* BaIn6Sn2 [P4/mmm]: PET-OMAD-S (machine-learned potential) (remark: doubtful: it relaxed to a cell whose proportions differ from the given one's by over 8%) C$_{44}$ 7.04 GPa, Poisson's ratio (Voigt–Reuss–Hill average) 0.425, polycrystalline longitudinal sound velocity 2.566 km/s, v$_{t}$ (polycrystal) 0.929 km/s, Debye temperature Θ$_{D}$ from the average sound velocity 102.7 K
* CdPtSn [F-43m], on the lattice of MgPtSn: DFT (r2SCAN) C$_{44}$ 28.48 GPa, Poisson's ratio (Voigt–Reuss–Hill average) 0.403, polycrystalline longitudinal sound velocity 3.860 km/s, v$_{t}$ (polycrystal) 1.553 km/s, Debye temperature Θ$_{D}$ from the average sound velocity 190.3 K
* tetragonal CdCrSi$_{4}$O$_{10}$ [P4/ncc]: DFT (r2SCAN) C$_{44}$ 18.39 GPa, highest spin magnetic moment among all atomic sites 3.213 μ_B, Poisson's ratio (Voigt–Reuss–Hill average) 0.369, polycrystalline longitudinal sound velocity 6.838 km/s, v$_{t}$ (polycrystal) 3.118 km/s, Debye temperature Θ$_{D}$ from the average sound velocity 448.1 K
* tetragonal Rh$_{4}$Zn$_{3}$Sn [I4/mmm]: PET-MAD-S 1.6 (machine-learned potential) C$_{44}$ 89.76 GPa, Poisson's ratio (Voigt–Reuss–Hill average) 0.294, polycrystalline longitudinal sound velocity 5.141 km/s, v$_{t}$ (polycrystal) 2.777 km/s, Debye temperature Θ$_{D}$ from the average sound velocity 381.9 K
* hexagonal RbYbSe$_{2}$ [P6$_{3}$/mmc]: PET-OMat-S (machine-learned potential) C$_{44}$ 20.14 GPa, Poisson's ratio (Voigt–Reuss–Hill average) 0.247, polycrystalline longitudinal sound velocity 3.385 km/s, v$_{t}$ (polycrystal) 1.962 km/s, Debye temperature Θ$_{D}$ from the average sound velocity 208.2 K
* trigonal CoP$_{2}$O$_{6}$ [P$\bar{3}$1m]: SevenNet-l3i5 (machine-learned potential) (remark: not the ground state) C$_{44}$ 31.59 GPa, Poisson's ratio (Voigt–Reuss–Hill average) 0.301, polycrystalline longitudinal sound velocity 7.500 km/s, v$_{t}$ (polycrystal) 4.002 km/s, Debye temperature Θ$_{D}$ from the average sound velocity 648.1 K
* BiPTe3 [R3m]: PET-OMAD-S+D3(BJ) (machine-learned potential) C$_{44}$ 42.64 GPa, Poisson's ratio (Voigt–Reuss–Hill average) 0.324
* rhombohedral TaWZr$_{2}$C$_{4}$ [R$\bar{3}$m]: PET-MAD-S 1.6 (machine-learned potential) C$_{44}$ 192.3 GPa, Poisson's ratio (Voigt–Reuss–Hill average) 0.244, polycrystalline longitudinal sound velocity 6.533 km/s, v$_{t}$ (polycrystal) 3.800 km/s, Debye temperature Θ$_{D}$ from the average sound velocity 551.7 K
* trigonal CsInCdCl$_{6}$ [P312]: PET-OMAD-S (machine-learned potential) C$_{44}$ 6.08 GPa, Poisson's ratio (Voigt–Reuss–Hill average) 0.336, polycrystalline longitudinal sound velocity 2.716 km/s, v$_{t}$ (polycrystal) 1.349 km/s, Debye temperature Θ$_{D}$ from the average sound velocity 140.6 K
* cubic ScPd$_{2}$Cd [Fm$\bar{3}$m]: DFT (LDA) C$_{44}$ 71.12 GPa, Poisson's ratio (Voigt–Reuss–Hill average) 0.424
* tetragonal Cu$_{2}$InGaSe$_{4}$ [I$\bar{4}$]: PET-OMAD-S (machine-learned potential) C$_{44}$ 2.47 GPa, Poisson's ratio (Voigt–Reuss–Hill average) 0.342, polycrystalline longitudinal sound velocity 2.558 km/s, v$_{t}$ (polycrystal) 1.253 km/s, Debye temperature Θ$_{D}$ from the average sound velocity 145.2 K
* rhombohedral NaLi$_{2}$InF$_{6}$ [R3]: SevenNet-0 (machine-learned potential) C$_{44}$ 15.25 GPa, Poisson's ratio (Voigt–Reuss–Hill average) 0.299, polycrystalline longitudinal sound velocity 4.260 km/s, v$_{t}$ (polycrystal) 2.279 km/s, Debye temperature Θ$_{D}$ from the average sound velocity 327.4 K
* Fe2Al2Si [P-3m1]: MACE-MPA-0 (machine-learned potential) C$_{44}$ 77.17 GPa, Poisson's ratio (Voigt–Reuss–Hill average) 0.293, polycrystalline longitudinal sound velocity 6.948 km/s, v$_{t}$ (polycrystal) 3.758 km/s, Debye temperature Θ$_{D}$ from the average sound velocity 527.0 K
* rhombohedral CdAlAsTe [R3m], same cell size and shape as CdAlSbTe: SevenNet-l3i5 (machine-learned potential) C$_{44}$ 14.73 GPa, Poisson's ratio (Voigt–Reuss–Hill average) 0.209, polycrystalline longitudinal sound velocity 3.244 km/s, v$_{t}$ (polycrystal) 1.968 km/s, Debye temperature Θ$_{D}$ from the average sound velocity 202.0 K
* Dy2RePt3Si4 [P-4m2]: MACE-MPA-0 (machine-learned potential) C$_{44}$ 58.01 GPa, Poisson's ratio (Voigt–Reuss–Hill average) 0.341, polycrystalline longitudinal sound velocity 4.519 km/s, v$_{t}$ (polycrystal) 2.219 km/s, Debye temperature Θ$_{D}$ from the average sound velocity 287.4 K
* rhombohedral IrCu$_{3}$Al$_{3}$ [R3m]: PET-MAD-S 1.6 (machine-learned potential) C$_{44}$ 63.25 GPa, Poisson's ratio (Voigt–Reuss–Hill average) 0.283, polycrystalline longitudinal sound velocity 5.204 km/s, v$_{t}$ (polycrystal) 2.865 km/s, Debye temperature Θ$_{D}$ from the average sound velocity 397.8 K
* tetragonal Mg$_{4}$ScAg$_{5}$ [P4/mmm]: PET-OMat-S (machine-learned potential) C$_{44}$ 43.35 GPa, Poisson's ratio (Voigt–Reuss–Hill average) 0.311, polycrystalline longitudinal sound velocity 4.108 km/s, v$_{t}$ (polycrystal) 2.153 km/s, Debye temperature Θ$_{D}$ from the average sound velocity 268.9 K
* Ti4WCu3 [P4/mmm]: EAM (force field) C$_{44}$ 87.41 GPa, Poisson's ratio (Voigt–Reuss–Hill average) 0.328, polycrystalline longitudinal sound velocity 5.147 km/s, v$_{t}$ (polycrystal) 2.607 km/s, Debye temperature Θ$_{D}$ from the average sound velocity 350.6 K
* tetragonal La3AuN3 [P4/mmm]: MACE-MPA-0 (machine-learned potential) C$_{44}$ 47.18 GPa, Poisson's ratio (Voigt–Reuss–Hill average) 0.279, polycrystalline longitudinal sound velocity 4.396 km/s, v$_{t}$ (polycrystal) 2.435 km/s, Debye temperature Θ$_{D}$ from the average sound velocity 305.0 K
* tetragonal WFeIr$_{2}$ [P4/mmm], same cell size and shape as NbFeIr$_{2}$: DFT (r2SCAN) (remark: doubtful) C$_{44}$ 168.9 GPa, Poisson's ratio (Voigt–Reuss–Hill average) 0.263, polycrystalline longitudinal sound velocity 5.080 km/s, v$_{t}$ (polycrystal) 2.881 km/s, Debye temperature Θ$_{D}$ from the average sound velocity 391.0 K
* rhombohedral PdCuSn$_{6}$ [R$\bar{3}$]: MACE-MPA-0 (machine-learned potential) C$_{44}$ 9.61 GPa, Poisson's ratio (Voigt–Reuss–Hill average) 0.438, polycrystalline longitudinal sound velocity 2.836 km/s, v$_{t}$ (polycrystal) 0.944 km/s, Debye temperature Θ$_{D}$ from the average sound velocity 110.1 K
* rhombohedral CaIn$_{2}$SrCl$_{6}$ [R3]: PET-OMAD-S (machine-learned potential) C$_{44}$ 10.93 GPa, Poisson's ratio (Voigt–Reuss–Hill average) 0.346, polycrystalline longitudinal sound velocity 3.125 km/s, v$_{t}$ (polycrystal) 1.516 km/s, Debye temperature Θ$_{D}$ from the average sound velocity 161.5 K
* tetragonal ErSnO [P4/nmm]: MACE-MPA-0 (machine-learned potential) C$_{44}$ 10.45 GPa, Poisson's ratio (Voigt–Reuss–Hill average) 0.332
* tetragonal CoNiAl$_{2}$ [I4/mmm]: PET-OMat-S (machine-learned potential) C$_{44}$ 126.6 GPa, Poisson's ratio (Voigt–Reuss–Hill average) 0.317, polycrystalline longitudinal sound velocity 6.483 km/s, v$_{t}$ (polycrystal) 3.357 km/s, Debye temperature Θ$_{D}$ from the average sound velocity 490.6 K
* CrNiPd6 [P4/mmm]: MACE-MPA-0 (machine-learned potential) (remark: not the ground state) C$_{44}$ 95.22 GPa, Poisson's ratio (Voigt–Reuss–Hill average) 0.317, polycrystalline longitudinal sound velocity 4.784 km/s, v$_{t}$ (polycrystal) 2.476 km/s, Debye temperature Θ$_{D}$ from the average sound velocity 336.7 K
* trigonal Sn$_{3}$Zr$_{2}$SSe$_{9}$ [P3m1]: PET-OMat-S+D3(BJ) (machine-learned potential) C$_{44}$ 11.28 GPa, Poisson's ratio (Voigt–Reuss–Hill average) 0.257
* TiZnCd2 [P4/mmm, no. 123], on the lattice of TiZnIn2: SevenNet-l3i5 (machine-learned potential) C$_{44}$ 31.01 GPa, Poisson's ratio (Voigt–Reuss–Hill average) 0.344, polycrystalline longitudinal sound velocity 3.443 km/s, v$_{t}$ (polycrystal) 1.678 km/s, Debye temperature Θ$_{D}$ from the average sound velocity 208.5 K
* tetragonal Cs$_{2}$CdF$_{4}$ [I4/mmm], same cell size and shape as Cs$_{2}$MnF$_{4}$: MACE-MPA-0 (machine-learned potential) C$_{44}$ 9.78 GPa, Poisson's ratio (Voigt–Reuss–Hill average) 0.332, polycrystalline longitudinal sound velocity 3.509 km/s, v$_{t}$ (polycrystal) 1.761 km/s, Debye temperature Θ$_{D}$ from the average sound velocity 213.0 K
* hexagonal CdNi$_{5}$ [P$\bar{6}$2m]: MACE-MPA-0 (machine-learned potential) C$_{44}$ 56.29 GPa, Poisson's ratio (Voigt–Reuss–Hill average) 0.323, polycrystalline longitudinal sound velocity 4.627 km/s, v$_{t}$ (polycrystal) 2.364 km/s, Debye temperature Θ$_{D}$ from the average sound velocity 340.0 K
* tetragonal Hf$_{4}$Ni$_{4}$TlInSb$_{2}$ [I$\bar{4}$]: PET-OMat-S+D3(BJ) (machine-learned potential) C$_{44}$ 73.89 GPa, Poisson's ratio (Voigt–Reuss–Hill average) 0.249, polycrystalline longitudinal sound velocity 4.637 km/s, v$_{t}$ (polycrystal) 2.680 km/s, Debye temperature Θ$_{D}$ from the average sound velocity 335.0 K
* Lu3O [P63/mcm]: SevenNet-0 (machine-learned potential) C$_{44}$ 41.17 GPa, Poisson's ratio (Voigt–Reuss–Hill average) 0.373, polycrystalline longitudinal sound velocity 5.114 km/s, v$_{t}$ (polycrystal) 2.304 km/s, Debye temperature Θ$_{D}$ from the average sound velocity 271.5 K
* Ti3Cu5Al2 [P4/mmm]: SevenNet-0 (machine-learned potential) C$_{44}$ 41.47 GPa, Poisson's ratio (Voigt–Reuss–Hill average) 0.429